{"formula": "ScFe₆Al₆", "sg": "Immm, no. 71", "xc": "DFT-r2SCAN", "magnetisation [T]": 0.76, "size of the spin polarisation at Fermi level [%]": 1, "lead of parallel spins over the best other order [meV per magnetic atom]": 5}
{"formula": "Fe₂TiO₅", "sg": "C2/c, no. 15", "xc": "DFT-r2SCAN", "magnetisation [T]": 0.00, "lead of parallel spins over the best other order [meV per magnetic atom]": -237}
{"formula": "orthorhombic Co₂Si", "xc": "DFT-r2SCAN", "magnetisation [T]": 0.57, "size of the spin polarisation at Fermi level [%]": 29, "lead of parallel spins over the best other order [meV per magnetic atom]": 16}